Relaxed structures from a DFT study of these cases:
- bis(cyclopentadienyl)ruthenium adsorbed on α-cristobalite SiO2(101) with 4.9 Si-H per nm²
- the reaction Si-H* + RuCp2 → Si-Ru(C5H5)* + CpH (RuCp2 = bis(cyclopentadienyl)ruthenium) on α-cristobalite SiO2(101) with 4.9 Si-H per nm²

They can include metastable forms and reference structures, such as a clean host or a free molecule. Learned potentials proposed many of the starting structures, and made any amorphous part.

A slab (C10H26O56RuSi32), relaxed in r2SCAN+rVV10 with the first 40 atoms held:
125
Lattice="12.8567 0 0 -2.0524 12.6918 0 0 0 27.5" pbc="T T F"
H 7.08 2.814 6
H 3.353 5.987 6
H -0.375 9.16 6
H 8.755 12.333 6
H 1.73 0.184 6.474
H 10.859 3.357 6.474
H 7.132 6.53 6.474
H 3.405 9.703 6.474
O 5.86 1.102 7.332
O 2.133 4.275 7.332
O 11.262 7.448 7.332
O 7.535 10.621 7.332
Si 6.589 2.542 7.355
Si 2.862 5.715 7.355
Si -0.866 8.888 7.355
Si 8.264 12.061 7.355
Si 2.254 0.294 7.843
O 9.266 0.518 7.774
Si 11.383 3.467 7.843
O 5.539 3.691 7.774
Si 7.656 6.64 7.843
O 1.812 6.864 7.774
Si 3.929 9.813 7.843
O 10.942 10.037 7.774
O 0 2.816 7.898
O 9.129 5.989 7.898
O 5.402 9.162 7.898
O 1.675 12.335 7.898
Si 5.232 0.017 8.345
O 2.383 1.84 8.29
Si 1.505 3.19 8.345
O 11.512 5.013 8.29
Si 10.634 6.363 8.345
O 7.785 8.186 8.29
Si 6.907 9.536 8.345
O 4.058 11.358 8.29
O 7.806 2.577 8.414
O 4.078 5.75 8.414
O 0.351 8.923 8.414
O 9.48 12.096 8.414
Si 9.103 1.719 8.845
Si 5.376 4.893 8.846
Si 1.649 8.066 8.844
Si 10.778 11.238 8.845
O 10.408 2.672 8.866
O 6.681 5.846 8.865
O 2.954 9.019 8.865
O -0.774 12.192 8.865
O 5.268 0.641 9.836
O 1.538 3.812 9.838
O 10.666 6.985 9.837
O 6.943 10.166 9.834
O 8.894 1.125 10.329
O 5.173 4.303 10.333
O 1.44 7.476 10.329
O 10.574 10.642 10.329
Si 4.702 0.355 11.318
O 0.225 2.099 11.321
Si 0.977 3.529 11.323
O 9.366 5.27 11.327
Si 10.11 6.705 11.324
O 5.648 8.434 11.301
Si 6.381 9.874 11.317
O 1.9 11.615 11.309
O 3.655 1.512 11.729
O -0.063 4.689 11.743
O 9.065 7.863 11.741
O 5.33 11.026 11.737
Si 9.502 1.268 11.819
Si 5.779 4.447 11.825
Si 2.057 7.626 11.815
Si -1.677 10.79 11.819
O 10.97 0.6 11.888
O 7.249 3.784 11.9
O 3.527 6.966 11.877
O -0.209 10.123 11.898
O -1.53 12.342 12.249
Si 12.476 0.991 12.337
O 9.65 2.818 12.255
Si 8.758 4.167 12.347
O 5.915 5.994 12.271
Si 5.033 7.352 12.343
O 2.198 9.175 12.257
Si 1.299 10.518 12.339
O 5.901 0.379 12.402
O 2.18 3.553 12.404
O 11.317 6.738 12.4
O 7.582 9.908 12.398
O 8.515 0.496 12.833
Si 3.493 2.698 12.827
O 4.795 3.659 12.833
Si -0.228 5.887 12.828
O 1.074 6.849 12.832
Si 8.894 9.058 12.828
O 10.194 10.023 12.838
Si 5.165 12.221 12.824
H 12.504 1.506 13.714
H 8.796 4.683 13.724
H 5.072 7.902 13.704
H 1.335 11.046 13.712
H 3.107 5.504 13.985
H 3.317 2.149 14.174
H -0.405 5.356 14.182
H 8.713 8.521 14.18
H 4.985 11.685 14.177
C 3.354 5.771 14.999
H 0.816 3.006 15.158
H 5.093 4.445 15.474
H 1.845 7.357 15.465
C 4.402 5.209 15.792
C 2.68 6.755 15.788
C 1.058 3.258 16.179
H 2.779 1.9 16.645
H -0.441 4.846 16.678
Ru 2.478 4.806 16.737
C 2.099 2.674 16.965
C 0.393 4.234 16.983
C 4.37 5.841 17.073
C 3.307 6.795 17.07
H 5.036 5.636 17.897
H 3.029 7.437 17.892
C 2.079 3.291 18.253
C 1.025 4.256 18.264
H 2.74 3.065 19.075
H 0.75 4.886 19.096

A slab (C10H26O56RuSi32), relaxed in r2SCAN+rVV10 with the first 40 atoms held:
125
Lattice="12.8567 0 0 -2.0524 12.6918 0 0 0 27.5" pbc="T T F"
H 7.08 2.814 6
H 3.353 5.987 6
H -0.375 9.16 6
H 8.755 12.333 6
H 1.73 0.184 6.474
H 10.859 3.357 6.474
H 7.132 6.53 6.474
H 3.405 9.703 6.474
O 5.86 1.102 7.332
O 2.133 4.275 7.332
O 11.262 7.448 7.332
O 7.535 10.621 7.332
Si 6.589 2.542 7.355
Si 2.862 5.715 7.355
Si -0.866 8.888 7.355
Si 8.264 12.061 7.355
Si 2.254 0.294 7.843
O 9.266 0.518 7.774
Si 11.383 3.467 7.843
O 5.539 3.691 7.774
Si 7.656 6.64 7.843
O 1.812 6.864 7.774
Si 3.929 9.813 7.843
O 10.942 10.037 7.774
O 0 2.816 7.898
O 9.129 5.989 7.898
O 5.402 9.162 7.898
O 1.675 12.335 7.898
Si 5.232 0.017 8.345
O 2.383 1.84 8.29
Si 1.505 3.19 8.345
O 11.512 5.013 8.29
Si 10.634 6.363 8.345
O 7.785 8.186 8.29
Si 6.907 9.536 8.345
O 4.058 11.358 8.29
O 7.806 2.577 8.414
O 4.078 5.75 8.414
O 0.351 8.923 8.414
O 9.48 12.096 8.414
Si 9.104 1.72 8.845
Si 5.377 4.893 8.846
Si 1.649 8.065 8.845
Si 10.778 11.238 8.845
O 10.409 2.673 8.866
O 6.681 5.846 8.865
O 2.953 9.019 8.865
O -0.774 12.192 8.865
O 5.264 0.638 9.838
O 1.536 3.816 9.836
O 10.668 6.991 9.835
O 6.939 10.163 9.835
O 8.897 1.128 10.329
O 5.177 4.301 10.333
O 1.441 7.47 10.329
O 10.575 10.643 10.329
Si 4.711 0.354 11.326
O 0.25 2.088 11.322
Si 0.98 3.529 11.321
O 9.376 5.249 11.294
Si 10.105 6.692 11.316
O 5.626 8.434 11.292
Si 6.371 9.869 11.315
O 1.908 11.615 11.328
O 3.667 1.513 11.745
O -0.072 4.678 11.742
O 9.051 7.837 11.742
O 5.32 11.016 11.741
Si 9.51 1.258 11.817
Si 5.784 4.45 11.823
Si 2.048 7.614 11.819
Si -1.677 10.781 11.821
O 10.985 0.605 11.876
O 7.254 3.788 11.903
O 3.515 6.944 11.893
O -0.207 10.119 11.896
Si 12.488 0.989 12.339
O 9.643 2.805 12.274
Si 8.769 4.167 12.34
O 5.922 6.002 12.256
Si 5.022 7.348 12.331
O 2.197 9.164 12.256
Si 1.3 10.51 12.346
O -1.531 12.33 12.264
O 5.919 0.385 12.4
O 2.188 3.569 12.396
O 11.305 6.723 12.401
O 7.573 9.887 12.396
O 8.54 0.458 12.823
Si 3.497 2.714 12.824
O 4.797 3.674 12.836
Si -0.237 5.876 12.827
O 1.061 6.841 12.835
Si 8.888 9.04 12.823
O 10.19 10.002 12.827
Si 5.171 12.211 12.834
H 12.512 1.513 13.714
H 8.826 4.711 13.704
H 5.06 7.885 13.699
H 1.333 11.027 13.722
H 6.94 2.351 14.035
H 3.301 2.184 14.177
H -0.416 5.341 14.18
H 8.709 8.507 14.178
H 4.986 11.675 14.184
H 6.938 6.048 14.61
C 7.063 2.234 15.1
H 9.227 2.708 15.438
H 4.48 5.301 15.421
C 6.648 5.826 15.624
H 5.01 1.631 15.76
C 8.267 2.428 15.844
C 6.033 1.856 16.015
C 5.343 5.435 16.055
Ru 6.757 3.845 16.529
C 7.496 5.883 16.771
H 8.54 6.154 16.775
C 7.979 2.176 17.22
C 6.6 1.822 17.326
C 5.385 5.251 17.472
C 6.716 5.527 17.914
H 8.683 2.237 18.036
H 4.557 4.957 18.097
H 6.078 1.569 18.235
H 7.067 5.48 18.932

A slab (C10H26O56RuSi32), relaxed in r2SCAN+rVV10 with the first 40 atoms held:
125
Lattice="12.8567 0 0 -2.0524 12.6918 0 0 0 27.5" pbc="T T F"
H 7.08 2.814 6
H 3.353 5.987 6
H -0.375 9.16 6
H 8.755 12.333 6
H 1.73 0.184 6.474
H 10.859 3.357 6.474
H 7.132 6.53 6.474
H 3.405 9.703 6.474
O 5.86 1.102 7.332
O 2.133 4.275 7.332
O 11.262 7.448 7.332
O 7.535 10.621 7.332
Si 6.589 2.542 7.355
Si 2.862 5.715 7.355
Si -0.866 8.888 7.355
Si 8.264 12.061 7.355
Si 2.254 0.294 7.843
O 9.266 0.518 7.774
Si 11.383 3.467 7.843
O 5.539 3.691 7.774
Si 7.656 6.64 7.843
O 1.812 6.864 7.774
Si 3.929 9.813 7.843
O 10.942 10.037 7.774
O 0 2.816 7.898
O 9.129 5.989 7.898
O 5.402 9.162 7.898
O 1.675 12.335 7.898
Si 5.232 0.017 8.345
O 2.383 1.84 8.29
Si 1.505 3.19 8.345
O 11.512 5.013 8.29
Si 10.634 6.363 8.345
O 7.785 8.186 8.29
Si 6.907 9.536 8.345
O 4.058 11.358 8.29
O 7.806 2.577 8.414
O 4.078 5.75 8.414
O 0.351 8.923 8.414
O 9.48 12.096 8.414
Si 9.104 1.719 8.845
Si 5.376 4.893 8.844
Si 1.65 8.065 8.845
Si 10.778 11.238 8.845
O 10.408 2.673 8.866
O 6.681 5.846 8.865
O 2.953 9.02 8.865
O -0.774 12.192 8.865
O 5.262 0.643 9.836
O 1.537 3.812 9.837
O 10.665 6.988 9.836
O 6.943 10.167 9.834
O 8.9 1.125 10.33
O 5.168 4.298 10.327
O 1.452 7.472 10.332
O 10.569 10.644 10.329
Si 4.695 0.359 11.319
O 0.231 2.102 11.331
Si 0.981 3.533 11.325
O 9.372 5.265 11.323
Si 10.107 6.704 11.322
O 5.637 8.43 11.282
Si 6.373 9.87 11.312
O 1.888 11.62 11.305
O 3.653 1.515 11.742
O -0.061 4.695 11.739
O 9.058 7.856 11.74
O 5.322 11.019 11.737
Si 9.504 1.265 11.821
Si 5.782 4.438 11.815
Si 2.057 7.627 11.823
Si -1.683 10.79 11.82
O 10.974 0.603 11.897
O 7.253 3.777 11.881
O 3.525 6.963 11.912
O -0.217 10.119 11.897
O 2.194 9.181 12.248
Si 12.481 0.995 12.347
O 9.65 2.815 12.262
Si 8.757 4.164 12.34
O 5.923 5.988 12.257
Si 5.044 7.347 12.334
Si 1.289 10.523 12.334
O -1.532 12.341 12.254
O 5.899 0.374 12.399
O 2.188 3.568 12.4
O 11.313 6.742 12.399
O 7.568 9.894 12.402
O 8.514 0.487 12.829
Si 3.496 2.708 12.835
O 4.806 3.657 12.83
Si -0.231 5.891 12.823
O 1.068 6.855 12.838
Si 8.887 9.053 12.825
O 10.182 10.022 12.834
Si 5.161 12.217 12.824
H 12.515 1.51 13.724
H 8.782 4.686 13.715
H 5.117 7.886 13.697
H 1.329 11.046 13.708
H 3.074 5.59 14.109
H 3.311 2.171 14.185
H -0.418 5.353 14.174
H 8.709 8.517 14.179
H 4.982 11.679 14.177
H 3.162 9.223 14.559
C 3.279 5.469 15.161
H 5.517 5.5 15.264
C 3.274 9.075 15.621
C 4.569 5.423 15.775
H 5.495 9.111 15.911
H 1.227 5.306 16.044
C 2.296 5.317 16.188
H 1.155 8.913 16.329
C 4.508 9.014 16.337
Ru 3.453 7.121 16.573
C 2.21 8.911 16.56
C 4.383 5.246 17.18
C 2.979 5.179 17.435
C 4.208 8.812 17.719
H 5.166 5.17 17.918
C 2.787 8.748 17.857
H 2.515 5.045 18.4
H 4.927 8.729 18.519
H 2.245 8.605 18.779

A slab (C10H26O56RuSi32), relaxed in r2SCAN+rVV10 with the first 40 atoms held:
125
Lattice="12.8567 0 0 -2.0524 12.6918 0 0 0 27.5" pbc="T T F"
H 7.08 2.814 6
H 3.353 5.987 6
H -0.375 9.16 6
H 8.755 12.333 6
H 1.73 0.184 6.474
H 10.859 3.357 6.474
H 7.132 6.53 6.474
H 3.405 9.703 6.474
O 5.86 1.102 7.332
O 2.133 4.275 7.332
O 11.262 7.448 7.332
O 7.535 10.621 7.332
Si 6.589 2.542 7.355
Si 2.862 5.715 7.355
Si -0.866 8.888 7.355
Si 8.264 12.061 7.355
Si 2.254 0.294 7.843
O 9.266 0.518 7.774
Si 11.383 3.467 7.843
O 5.539 3.691 7.774
Si 7.656 6.64 7.843
O 1.812 6.864 7.774
Si 3.929 9.813 7.843
O 10.942 10.037 7.774
O 0 2.816 7.898
O 9.129 5.989 7.898
O 5.402 9.162 7.898
O 1.675 12.335 7.898
Si 5.232 0.017 8.345
O 2.383 1.84 8.29
Si 1.505 3.19 8.345
O 11.512 5.013 8.29
Si 10.634 6.363 8.345
O 7.785 8.186 8.29
Si 6.907 9.536 8.345
O 4.058 11.358 8.29
O 7.806 2.577 8.414
O 4.078 5.75 8.414
O 0.351 8.923 8.414
O 9.48 12.096 8.414
Si 9.104 1.719 8.845
Si 5.376 4.892 8.843
Si 1.65 8.066 8.845
Si 10.778 11.238 8.845
O 10.408 2.673 8.866
O 6.681 5.846 8.865
O 2.953 9.02 8.865
O -0.774 12.192 8.865
O 5.262 0.641 9.836
O 1.536 3.812 9.837
O 10.666 6.986 9.837
O 6.944 10.167 9.834
O 8.9 1.124 10.329
O 5.168 4.296 10.326
O 1.452 7.473 10.333
O 10.572 10.643 10.329
Si 4.697 0.356 11.321
O 0.234 2.1 11.331
Si 0.983 3.532 11.326
O 9.375 5.262 11.325
Si 10.109 6.701 11.323
O 5.639 8.427 11.278
Si 6.374 9.867 11.312
O 1.892 11.617 11.307
O 3.654 1.511 11.745
O -0.06 4.692 11.742
O 9.059 7.853 11.742
O 5.323 11.015 11.738
Si 9.506 1.263 11.821
Si 5.784 4.435 11.812
Si 2.06 7.624 11.823
Si -1.681 10.789 11.82
O 10.976 0.601 11.895
O 7.255 3.774 11.875
O 3.528 6.96 11.91
O -0.215 10.117 11.899
Si 12.483 0.993 12.346
O 9.651 2.812 12.263
Si 8.757 4.16 12.339
O 5.927 5.985 12.253
Si 5.048 7.343 12.331
O 2.197 9.178 12.252
Si 1.292 10.52 12.336
O -1.529 12.339 12.255
O 5.902 0.373 12.398
O 2.191 3.566 12.4
O 11.315 6.74 12.399
O 7.568 9.89 12.403
O 8.518 0.484 12.829
Si 3.498 2.707 12.836
O 4.809 3.655 12.828
Si -0.228 5.89 12.825
O 1.071 6.852 12.838
Si 8.889 9.051 12.826
O 10.184 10.02 12.834
Si 5.163 12.214 12.825
H 12.514 1.507 13.723
H 8.777 4.682 13.715
H 5.123 7.883 13.693
H 1.332 11.043 13.711
H 3.034 5.583 14.126
H 3.314 2.171 14.187
H -0.414 5.355 14.178
H 8.712 8.515 14.18
H 4.984 11.679 14.178
H 3.182 9.203 14.576
H 5.5 5.414 15.219
C 3.261 5.454 15.173
C 3.345 9.054 15.632
C 4.564 5.369 15.754
H 5.578 9.037 15.81
H 1.228 5.357 16.108
C 2.3 5.334 16.224
C 4.612 8.965 16.285
H 1.262 8.943 16.447
Ru 3.523 7.1 16.579
C 2.326 8.918 16.625
C 4.409 5.196 17.163
C 3.01 5.173 17.453
C 4.377 8.776 17.681
H 5.207 5.093 17.881
C 2.964 8.747 17.891
H 2.567 5.053 18.43
H 5.133 8.677 18.444
H 2.467 8.619 18.84

A slab (C10H26O56RuSi32), relaxed in r2SCAN+rVV10 with the first 40 atoms held:
125
Lattice="12.8567 0 0 -2.0524 12.6918 0 0 0 27.5" pbc="T T F"
H 7.08 2.814 6
H 3.353 5.987 6
H -0.375 9.16 6
H 8.755 12.333 6
H 1.73 0.184 6.474
H 10.859 3.357 6.474
H 7.132 6.53 6.474
H 3.405 9.703 6.474
O 5.86 1.102 7.332
O 2.133 4.275 7.332
O 11.262 7.448 7.332
O 7.535 10.621 7.332
Si 6.589 2.542 7.355
Si 2.862 5.715 7.355
Si -0.866 8.888 7.355
Si 8.264 12.061 7.355
Si 2.254 0.294 7.843
O 9.266 0.518 7.774
Si 11.383 3.467 7.843
O 5.539 3.691 7.774
Si 7.656 6.64 7.843
O 1.812 6.864 7.774
Si 3.929 9.813 7.843
O 10.942 10.037 7.774
O 0 2.816 7.898
O 9.129 5.989 7.898
O 5.402 9.162 7.898
O 1.675 12.335 7.898
Si 5.232 0.017 8.345
O 2.383 1.84 8.29
Si 1.505 3.19 8.345
O 11.512 5.013 8.29
Si 10.634 6.363 8.345
O 7.785 8.186 8.29
Si 6.907 9.536 8.345
O 4.058 11.358 8.29
O 7.806 2.577 8.414
O 4.078 5.75 8.414
O 0.351 8.923 8.414
O 9.48 12.096 8.414
Si 9.104 1.72 8.839
Si 5.381 4.89 8.848
Si 1.65 8.066 8.843
Si 10.779 11.241 8.839
O 10.409 2.671 8.863
O 6.676 5.854 8.863
O 2.953 9.02 8.866
O -0.774 12.194 8.864
O 5.274 0.66 9.828
O 1.552 3.843 9.824
O 6.943 10.194 9.818
O 10.596 6.914 9.872
O 8.909 1.088 10.307
O 5.228 4.271 10.33
O 1.442 7.487 10.333
O 10.593 10.647 10.326
Si 4.717 0.431 11.321
O 0.182 2.204 11.304
Si 0.972 3.613 11.309
Si 6.391 9.959 11.31
Si 10.092 6.755 11.406
O 5.661 8.522 11.351
O 1.906 11.698 11.353
O 3.689 1.611 11.714
O -0.038 4.803 11.711
O 9.295 5.383 11.655
O 5.331 11.114 11.7
Si 9.529 1.313 11.779
Si 5.833 4.472 11.82
Si 2.082 7.671 11.806
O 9.123 8.004 11.779
Si -1.631 10.87 11.795
O 10.993 0.626 11.896
O 3.548 7.004 11.858
O -0.18 10.175 11.902
O 7.28 3.807 12.009
O 9.692 2.868 12.134
O -1.456 12.44 12.143
O 5.955 6.05 12.164
O 2.238 9.23 12.209
Si 12.503 1.05 12.298
Si 5.054 7.379 12.32
Si 1.329 10.561 12.346
O 5.923 0.472 12.399
O 2.166 3.615 12.401
O 11.369 6.862 12.404
O 7.608 10.053 12.367
Si 8.779 4.147 12.63
O 8.541 0.563 12.822
Si 3.501 2.794 12.81
O 4.78 3.781 12.845
Si -0.197 5.98 12.819
Si 8.926 9.228 12.826
Si 5.184 12.3 12.796
O 1.118 6.924 12.861
O 10.223 10.194 12.858
H 7.988 6.563 13.56
H 12.57 1.526 13.691
H 5.083 7.841 13.718
H 1.372 11.039 13.737
H 10.072 4.877 14.031
H 5.007 11.757 14.149
H 3.326 2.238 14.158
H -0.369 5.417 14.164
H 8.719 8.772 14.197
H 10.385 1.98 14.367
C 7.932 6.225 14.581
H 6.01 5.1 14.65
H 7.768 1.649 14.948
Ru 8.899 4.367 14.976
C 9.853 2.412 15.195
C 6.864 5.498 15.178
C 8.47 2.255 15.493
H 9.719 7.129 15.552
C 8.819 6.542 15.654
C 10.414 3.279 16.179
H 11.443 3.597 16.227
C 6.895 5.763 16.614
C 8.219 2.934 16.734
C 8.068 6.388 16.9
H 7.261 3 17.226
C 9.402 3.543 17.157
H 6.153 5.42 17.32
H 8.439 6.658 17.878
H 9.516 4.176 18.023

A slab (C10H26O56RuSi32), relaxed in r2SCAN+rVV10 with the first 40 atoms held:
125
Lattice="12.8567 0 0 -2.0524 12.6918 0 0 0 27.5" pbc="T T F"
H 7.08 2.814 6
H 3.353 5.987 6
H -0.375 9.16 6
H 8.755 12.333 6
H 1.73 0.184 6.474
H 10.859 3.357 6.474
H 7.132 6.53 6.474
H 3.405 9.703 6.474
O 5.86 1.102 7.332
O 2.133 4.275 7.332
O 11.262 7.448 7.332
O 7.535 10.621 7.332
Si 6.589 2.542 7.355
Si 2.862 5.715 7.355
Si -0.866 8.888 7.355
Si 8.264 12.061 7.355
Si 2.254 0.294 7.843
O 9.266 0.518 7.774
Si 11.383 3.467 7.843
O 5.539 3.691 7.774
Si 7.656 6.64 7.843
O 1.812 6.864 7.774
Si 3.929 9.813 7.843
O 10.942 10.037 7.774
O 0 2.816 7.898
O 9.129 5.989 7.898
O 5.402 9.162 7.898
O 1.675 12.335 7.898
Si 5.232 0.017 8.345
O 2.383 1.84 8.29
Si 1.505 3.19 8.345
O 11.512 5.013 8.29
Si 10.634 6.363 8.345
O 7.785 8.186 8.29
Si 6.907 9.536 8.345
O 4.058 11.358 8.29
O 7.806 2.577 8.414
O 4.078 5.75 8.414
O 0.351 8.923 8.414
O 9.48 12.096 8.414
Si 9.105 1.72 8.844
Si 5.376 4.893 8.845
Si 1.649 8.065 8.845
Si 10.779 11.238 8.844
O 10.408 2.675 8.865
O 6.68 5.846 8.865
O 2.954 9.019 8.865
O -0.775 12.193 8.865
O 5.265 0.643 9.835
O 1.532 3.811 9.838
O 10.667 6.986 9.836
O 6.935 10.157 9.839
O 8.908 1.129 10.329
O 5.17 4.3 10.329
O 1.443 7.471 10.329
O 10.577 10.64 10.327
Si 4.677 0.367 11.312
O 0.173 2.124 11.313
Si 0.948 3.543 11.317
O 9.322 5.297 11.319
Si 10.087 6.721 11.317
O 5.606 8.464 11.331
Si 6.362 9.893 11.324
O 1.864 11.632 11.293
O 3.638 1.536 11.712
O -0.078 4.722 11.719
O 9.053 7.894 11.713
O 5.331 11.065 11.73
Si 9.483 1.297 11.828
Si 5.761 4.455 11.825
Si 2.04 7.633 11.822
Si -1.687 10.805 11.821
O 7.227 3.786 11.92
O 3.503 6.96 11.917
O -0.222 10.137 11.932
O 10.942 0.613 11.954
O 9.645 2.852 12.244
O 2.192 9.188 12.236
O -1.544 12.365 12.225
Si 8.737 4.189 12.347
O 5.91 6.009 12.25
Si 1.296 10.532 12.34
O 5.858 0.38 12.413
Si 12.463 1.014 12.352
O 2.141 3.555 12.409
O 11.28 6.744 12.409
Si 5.013 7.354 12.352
O 7.562 9.918 12.411
O 8.461 0.558 12.827
Si 3.468 2.716 12.816
O 4.758 3.693 12.832
Si -0.252 5.903 12.82
O 1.038 6.88 12.838
Si 8.884 9.071 12.82
O 10.174 10.045 12.834
Si 5.139 12.248 12.83
H 12.545 1.529 13.726
H 8.787 4.707 13.722
H 5.06 7.867 13.729
H 1.367 11.06 13.71
H 8.225 11.845 14.14
H 3.298 2.16 14.163
H -0.425 5.351 14.168
H 8.718 8.506 14.162
H 4.979 11.699 14.179
H -0.927 11.98 14.614
C 8.142 11.97 15.207
H 10.595 1.464 15.494
H 11.317 9.511 15.507
C -1.099 11.701 15.641
C 10.361 0.502 15.925
H 7.633 9.909 15.923
C -1.422 10.393 16.117
C 7.827 10.946 16.151
Ru 9.802 11.754 16.601
H 1.232 0.944 16.732
C -1.043 12.58 16.765
C 10.156 0.233 17.312
C -1.565 10.466 17.536
C 7.806 11.535 17.452
C -1.332 11.817 17.936
H 10.214 0.953 18.114
H 11.048 9.644 18.192
H 7.599 11.021 18.378
H -1.367 12.194 18.947

A slab (C5H20O56RuSi32), relaxed in r2SCAN+rVV10 with the first 40 atoms held:
114
Lattice="12.8567 0 0 -2.0524 12.6918 0 0 0 27.5" pbc="T T F"
H 7.08 2.814 6
H 3.353 5.987 6
H -0.375 9.16 6
H 8.755 12.333 6
H 1.73 0.184 6.474
H 10.859 3.357 6.474
H 7.132 6.53 6.474
H 3.405 9.703 6.474
O 5.86 1.102 7.332
O 2.133 4.275 7.332
O 11.262 7.448 7.332
O 7.535 10.621 7.332
Si 6.589 2.542 7.355
Si 2.862 5.715 7.355
Si -0.866 8.888 7.355
Si 8.264 12.061 7.355
Si 2.254 0.294 7.843
O 9.266 0.518 7.774
Si 11.383 3.467 7.843
O 5.539 3.691 7.774
Si 7.656 6.64 7.843
O 1.812 6.864 7.774
Si 3.929 9.813 7.843
O 10.942 10.037 7.774
O 0 2.816 7.898
O 9.129 5.989 7.898
O 5.402 9.162 7.898
O 1.675 12.335 7.898
Si 5.232 0.017 8.345
O 2.383 1.84 8.29
Si 1.505 3.19 8.345
O 11.512 5.013 8.29
Si 10.634 6.363 8.345
O 7.785 8.186 8.29
Si 6.907 9.536 8.345
O 4.058 11.358 8.29
O 7.806 2.577 8.414
O 4.078 5.75 8.414
O 0.351 8.923 8.414
O 9.48 12.096 8.414
Si 5.378 4.892 8.849
Si 1.648 8.068 8.838
Si 10.775 11.237 8.847
Si 9.104 1.727 8.858
O 10.422 2.659 8.859
O 6.674 5.854 8.86
O 2.951 9.021 8.863
O -0.774 12.188 8.868
O 5.235 0.617 9.849
O 10.821 6.978 9.826
O 1.505 3.784 9.851
O 6.911 10.107 9.866
O 5.176 4.311 10.338
O 1.423 7.478 10.318
O 10.524 10.652 10.331
O 8.877 1.225 10.373
O 9.245 5.191 10.897
Si 9.978 6.6 11.142
Si 4.598 0.395 11.314
Si 0.9 3.532 11.323
O 8.976 7.856 11.346
O 5.276 8.575 11.288
Si 6.25 9.868 11.321
O 1.692 11.707 11.318
O 0.166 2.088 11.374
O 3.626 1.63 11.686
O -0.153 4.716 11.675
O 5.409 11.173 11.738
Si 5.716 4.559 11.847
Si 1.873 7.688 11.848
Si 9.376 1.493 11.895
Si 11.005 10.763 11.866
O -0.365 10.159 12.019
O 10.818 0.771 12.063
O 7.185 3.962 12.052
O 3.299 6.982 12.105
O 5.763 6.14 12.191
O 2.048 9.248 12.237
O 9.531 3.03 12.335
Si 8.725 4.488 12.339
O 5.757 0.34 12.438
Si 12.361 1.042 12.429
O 2.078 3.603 12.43
Si 4.831 7.441 12.368
Si 1.155 10.593 12.367
O -1.792 12.3 12.36
O 10.982 6.55 12.469
O 7.393 9.624 12.458
Si 8.779 8.815 12.625
Si 3.433 2.79 12.809
O 4.688 3.804 12.846
Si -0.403 5.859 12.794
O 0.739 7 12.773
O 9.997 9.873 12.781
Si 5.106 12.325 12.84
O 8.334 0.735 12.878
H 4.984 7.976 13.731
H 1.257 11.115 13.738
H 12.513 1.579 13.792
H 8.745 7.911 13.852
H 3.28 2.202 14.145
H -0.441 5.291 14.139
Ru 9.344 5.978 14.079
H 4.974 11.74 14.179
H 7.972 3.682 15.083
H 10.681 3.712 15.237
C 8.586 4.517 15.384
C 10.024 4.536 15.469
C 8.118 5.801 15.804
H 7.085 6.113 15.844
C 10.41 5.803 16.049
H 11.423 6.12 16.245
C 9.256 6.564 16.27
H 9.224 7.572 16.653

A slab (C5H20O56RuSi32), relaxed in r2SCAN+rVV10 with the first 40 atoms held:
114
Lattice="12.8567 0 0 -2.0524 12.6918 0 0 0 27.5" pbc="T T F"
H 7.08 2.814 6
H 3.353 5.987 6
H -0.375 9.16 6
H 8.755 12.333 6
H 1.73 0.184 6.474
H 10.859 3.357 6.474
H 7.132 6.53 6.474
H 3.405 9.703 6.474
O 5.86 1.102 7.332
O 2.133 4.275 7.332
O 11.262 7.448 7.332
O 7.535 10.621 7.332
Si 6.589 2.542 7.355
Si 2.862 5.715 7.355
Si -0.866 8.888 7.355
Si 8.264 12.061 7.355
Si 2.254 0.294 7.843
O 9.266 0.518 7.774
Si 11.383 3.467 7.843
O 5.539 3.691 7.774
Si 7.656 6.64 7.843
O 1.812 6.864 7.774
Si 3.929 9.813 7.843
O 10.942 10.037 7.774
O 0 2.816 7.898
O 9.129 5.989 7.898
O 5.402 9.162 7.898
O 1.675 12.335 7.898
Si 5.232 0.017 8.345
O 2.383 1.84 8.29
Si 1.505 3.19 8.345
O 11.512 5.013 8.29
Si 10.634 6.363 8.345
O 7.785 8.186 8.29
Si 6.907 9.536 8.345
O 4.058 11.358 8.29
O 7.806 2.577 8.414
O 4.078 5.75 8.414
O 0.351 8.923 8.414
O 9.48 12.096 8.414
Si 9.097 1.72 8.837
Si 5.38 4.889 8.846
Si 1.651 8.068 8.837
O 10.405 2.671 8.868
O 6.679 5.851 8.867
O 2.956 9.02 8.866
Si 10.779 11.24 8.857
O -0.766 12.183 8.856
O 1.492 3.857 9.837
O 10.669 6.984 9.837
O 6.957 10.152 9.841
O 5.271 0.601 9.854
O 8.812 1.149 10.318
O 5.238 4.25 10.323
O 1.462 7.451 10.31
O 10.616 10.66 10.355
O 0.6 1.753 11.04
O 11.126 0.467 11.321
Si 1.135 3.246 11.299
O 9.614 5.067 11.278
Si 10.297 6.531 11.337
O 5.979 8.24 11.338
Si 4.943 0.16 11.371
Si 6.599 9.73 11.355
O 2.347 11.329 11.395
Si 9.693 1.097 11.668
O 3.709 6.949 11.668
O -0.038 10.263 11.747
O 7.432 3.669 11.773
Si 5.927 4.28 11.785
Si 2.172 7.432 11.756
Si -1.568 10.776 11.827
O 3.817 1.14 11.982
O 9.251 7.565 11.987
O 5.515 10.76 11.961
O -0.025 4.121 12.112
Si 12.482 0.981 12.161
O 9.865 2.642 12.25
O 2.442 3.35 12.242
O 11.63 6.489 12.245
O 6.261 0.308 12.296
Si 8.933 4.001 12.284
O 6 5.803 12.326
Si 5.182 7.202 12.292
O 7.907 9.797 12.297
O 2.118 8.902 12.425
Si 1.45 10.378 12.361
O -1.621 12.261 12.448
O 1.381 6.346 12.649
O 8.867 0.258 12.775
O 5.03 3.382 12.779
O 10.497 9.766 12.816
Si 3.673 2.5 12.85
Si -0.031 5.597 12.865
Si 9.132 8.914 12.881
Si 5.433 12.106 12.861
Ru 11.728 2.558 13.689
H 8.922 4.506 13.664
H 5.095 7.733 13.661
H 1.43 10.93 13.724
H 3.417 2.181 14.26
H -0.229 5.444 14.299
H 8.862 8.557 14.278
H 5.203 11.765 14.27
H 10.991 0.189 15.137
H 0.735 1.016 15.245
C 11.345 1.2 15.266
C -0.143 1.637 15.326
H 9.443 2.358 15.453
C 10.523 2.361 15.481
C -0.159 3.052 15.544
H 0.724 3.671 15.616
C 11.343 3.493 15.719
H 11.011 4.492 15.951
